Simulation summary

compound; symmetry; system; method; remark; result
Au₃Sb₂ (0 1 0) surface; Ibam; 22.7 Å thick; DFT (PBEsol); -; surface energy γ 0.51 J/m²
ordered BaHf₀.₅Zr₀.₅F₆; C222; -; DFT (PBEsol); -; "transverse sound velocity vt of the polycrystalline aggregate 2.233 km/s; elastic-constant Debye temperature TD 305.1 K"
AuRhO₂; P6₃/mmc; -; HISS+SOC; -; computed minimum direct energy gap 2.995 eV
CdHg₂Te₃ (1 0 0) surface; I4̄m2; 4.6 Å thick; DFT (r2SCAN); -; E_vac − E_CBM 3.68 eV
HfTeSe₄; P2/m; two-dimensional crystal, 2 layers thick; r²SCAN+D3(BJ); -; "mean NN distance 2.697 Å; distance between the outermost atomic planes 9.370 Å; average interlayer spacing 6.178 Å"
In4GeS3; Pmmn; (100) surface, 8.3 Å film; DFT (LDA); -; E_vac − EF 4.32 eV
Ca₂Cu₂Si; C2/c; -; hybrid DFT (HSE06); doubtful: it includes the strain energy of another functional's geometry; E_f -0.29 eV per atom
tantalum diselenide; Cmce; two-dimensional crystal, 3 layers thick; rVV10; -; cleaving energy 0.46 J/m²
ScIn2Al2N5; Cm; -; DFT (r2SCAN); -; "Hill shear modulus 70.92 GPa; Hill Young's modulus EH 186.1 GPa; νH 0.312; longitudinal wave speed cL in a polycrystal 7.158 km/s; transverse sound velocity vt of the polycrystalline aggregate 3.742 km/s; elastic-constant Debye temperature TD 529.1 K"
MgPtAgGa (1 1 0) surface; F4̄3m; 11.1 Å thick; hybrid DFT (HSE06); -; E_vac − EF 4.43 eV
VTaC₂ (1 0 0) surface; C2/m; 19.4 Å thick; DFT (r2SCAN); -; average DOS within approximately ±0.2 eV of the Fermi level 0.403 states/eV per atom
Y₂BiO₂; I4/mmm; Ta replacing Bi (Ta_Bi), 1 out of 5; hybrid DFT (HSE06); -; substitution energy E_sub 4.64 eV
IrBiSb; P2₁/c; -; r²SCAN+D3(BJ)-ATM; -; atomic volume 23.5 Å^3/atom
ordered SnS₀.₂₅Se₀.₂₅Te₀.₅; P4mm; -; DFT (PBEsol); -; atomic volume 28.2 Å^3/atom
MgAgBi (1 1 0) surface; F4̄3m; 21.1 Å thick; DFT (PBEsol); -; surface energy γ 0.62 J/m²
Ti5Al2CN2; R-3m; neutral N-on-C antisite, 40-atom cell, from the pure elements; PET-OMat-S (machine-learned potential); -; defect formation enthalpy ΔHf -2.02 eV